{"formula": "NiAs-type IrSn", "sg": "P63/mmc", "case": "Zr_Sn, 4.17% Zr", "xc": "DFT-LDA", "density of states N(E) averaged over approximately E_F ± 0.4 eV [states/eV per atom]": 0.446}
{"formula": "hexagonal Mg4IrPtSi2", "sg": "P-6m2", "case": "V_Pt^×, 32-atom cell", "xc": "vdW-DF3-opt1", "density of states N(E) averaged over approximately E_F ± 0.4 eV [states/eV per atom]": 0.225}
{"formula": "trigonal Co2AlGe2", "sg": "P-3m1", "case": "N_i^×, 30-atom cell", "xc": "GGA-PBEsol", "remark": "doubtful: the average over energy may be far from the value at the Fermi level itself, and can even change the other way", "density of states N(E) averaged over approximately E_F ± 0.4 eV [states/eV per atom]": 0.370}
{"formula": "cubic Ni3In7", "sg": "Im-3m", "case": "Pb_In (4-fold site), 1 in 28", "xc": "GGA-PBEsol", "density of states N(E) averaged over approximately E_F ± 0.4 eV [states/eV per atom]": 0.276}
{"formula": "hexagonal Fe6BGe2", "sg": "P-62m", "case": "Pb_Ge, 1 in 6", "xc": "N12", "density of states N(E) averaged over approximately E_F ± 0.4 eV [states/eV per atom]": 0.805, "spin polarization around the Fermi energy [%]": -53.18, "net magnetic moment of the simulation cell (spin only) [μ_B]": 37.33, "largest atomic spin magnetic moment [μ_B]": 2.229}
{"formula": "tetragonal Ti3NiAgAl", "sg": "I4/mmm", "xc": "r²SCAN+rVV10", "density of states N(E) averaged over approximately E_F ± 0.4 eV [states/eV per atom]": 0.974}
{"formula": "monoclinic TiVSi4", "sg": "C2/m", "case": "Vac_Ti^×, 36-atom cell", "xc": "r²SCAN+D3(BJ)", "density of states N(E) averaged over approximately E_F ± 0.4 eV [states/eV per atom]": 0.346}
{"formula": "cubic Ti2Ni", "sg": "Fd-3m", "xc": "TASK", "density of states N(E) averaged over approximately E_F ± 0.4 eV [states/eV per atom]": 1.074}
{"formula": "VB2", "sg": "P-3m1", "xc": "GGA-PBEsol", "density of states N(E) averaged over approximately E_F ± 0.4 eV [states/eV per atom]": 0.393}
{"formula": "cubic WRu2Zn", "sg": "Fm-3m", "case": "Zn_W^×, 32-atom cell", "xc": "GGA-PBEsol", "density of states N(E) averaged over approximately E_F ± 0.4 eV [states/eV per atom]": 0.404}
{"formula": "tetragonal MgSc2Al9", "sg": "P4/mmm", "case": "V_Sc^×, 48-atom cell", "xc": "r²SCAN", "density of states N(E) averaged over approximately E_F ± 0.4 eV [states/eV per atom]": 0.331}
{"formula": "tetragonal YSc2Pt9", "sg": "P4/mmm", "case": "V_Sc^×, 24-atom cell", "xc": "TM", "density of states N(E) averaged over approximately E_F ± 0.4 eV [states/eV per atom]": 0.772}
{"formula": "tetragonal MnFe3", "sg": "P4/mmm", "xc": "LDA (VWN)", "density of states N(E) averaged over approximately E_F ± 0.4 eV [states/eV per atom]": 1.202, "spin polarization around the Fermi energy [%]": 36.68, "largest atomic spin magnetic moment [μ_B]": 2.250}
{"formula": "Zr2AgIn", "sg": "I4/mmm", "xc": "HSE", "density of states N(E) averaged over approximately E_F ± 0.4 eV [states/eV per atom]": 0.783}
{"formula": "tetragonal CuAl2O4", "sg": "I41/amd", "case": "Mg_Cu, 1 in 4", "xc": "GGA-PBEsol", "density of states N(E) averaged over approximately E_F ± 0.4 eV [states/eV per atom]": 0.379, "spin polarization around the Fermi energy [%]": -74.50, "net magnetic moment of the simulation cell (spin only) [μ_B]": 3, "largest atomic spin magnetic moment [μ_B]": 0.633}
{"formula": "Sc2IrNi3", "sg": "R-3m", "xc": "r²SCAN", "density of states N(E) averaged over approximately E_F ± 0.4 eV [states/eV per atom]": 0.852}
{"formula": "orthorhombic PtSi", "sg": "Pnma", "case": "W substituting for Pt, 1 in 16", "xc": "HSE", "density of states N(E) averaged over approximately E_F ± 0.4 eV [states/eV per atom]": 0.188}
{"formula": "tetragonal La2MnAuN", "sg": "P4/mmm", "case": "Co_Mn, 16.7% Co", "xc": "r²SCAN", "remark": "doubtful", "density of states N(E) averaged over approximately E_F ± 0.4 eV [states/eV per atom]": 0.663, "spin polarization around the Fermi energy [%]": -2.85, "net magnetic moment of the simulation cell (spin only) [μ_B]": 15.58, "largest atomic spin magnetic moment [μ_B]": 3.364}
{"formula": "tetragonal VPt12Au3", "sg": "P4/mmm", "xc": "r²SCAN+SOC", "density of states N(E) averaged over approximately E_F ± 0.4 eV [states/eV per atom]": 0.993}
{"formula": "L12 Pt3Sn", "sg": "Pm-3m", "case": "Ru substituting for Sn, 1 in 8", "xc": "GGA-PBEsol", "density of states N(E) averaged over approximately E_F ± 0.4 eV [states/eV per atom]": 0.578, "spin polarization around the Fermi energy [%]": -10.72, "largest atomic spin magnetic moment [μ_B]": 2.235}
{"formula": "Ta2Nb4MoC7", "sg": "R-3m", "case": "B substituting for C (site 2 of 4), 14.3% B", "xc": "r²SCAN", "density of states N(E) averaged over approximately E_F ± 0.4 eV [states/eV per atom]": 0.377}
{"formula": "tetragonal MnZnGa2", "sg": "P4/mmm", "xc": "WC", "density of states N(E) averaged over approximately E_F ± 0.4 eV [states/eV per atom]": 0.315, "largest atomic spin magnetic moment [μ_B]": 3.148}
{"formula": "ZrAuAl2", "sg": "P4/mmm", "case": "neutral Au vacancy, 32-atom cell", "xc": "r²SCAN+D3(BJ)+SOC", "density of states N(E) averaged over approximately E_F ± 0.4 eV [states/eV per atom]": 0.418}
{"formula": "monoclinic ordered Mn4OsSi0.5Ge0.5", "sg": "C2/m", "xc": "HSEsol", "density of states N(E) averaged over approximately E_F ± 0.4 eV [states/eV per atom]": 0.506, "spin polarization around the Fermi energy [%]": -25.96, "largest atomic spin magnetic moment [μ_B]": 3.789}